PBEsol ΔSCF on r²SCAN geometries run on monoclinic HfO2 (P2_1/c, monoclinic), complex formed by tantalum on the hafnium site and nitrogen on the oxygen site, charge 0, on the O site with 4 Hf at 2.14 to 2.25 Å, atom: N with 1 Ta at 1.97 Å, 3 Hf at 2.17 to 2.25 Å and 1 O at 2.56 Å, part of the defect (remark: such values missed their lab check) finished: N 1s BE shift referenced to the nitrogen-on-oxygen defect with charge -1 = 0.61 eV